Calculated properties

HSE06 gives a Si DB backed by three C atoms near the 4H-SiC(0001)/Al2O3 interface (0.8 Å into the 4H-SiC from interface 1, the Si face, (0001), of 4H-SiC against Al2O3, total charge +1, reaction: Si-H + H in a bond of the channel → bare Si + H2) (remark: one path at one site in one model; an end point may not be fully relaxed; more than one step, with one saddle converged; this method missed its lab check) an energy of the transition state relative to the neutral dangling bond alone, H2 in the gas and a hole at the valence edge of 4H-SiC of -1.26 eV.
HSE06 predicts that a C dangling bond (backed by three Si, a C adatom over a second-layer C) near the interface of nitrided SiO2 on the polar faces of 4H-SiC (0.5 Å into the amorphous SiO2 from interface 1, the Si face, (0001), of 4H-SiC against nitrided SiO2, total charge +1, reaction: C-H + H on an anion → bare C + H2) (remark: one path at one site in one model; the bonds that change differ from those named; an end point may not be fully relaxed; more than one step, with one saddle converged; this method missed its lab check) has an energy of the transition state relative to the neutral dangling bond alone, H2 in the gas and a hole at the valence edge of 4H-SiC of -1.59 eV.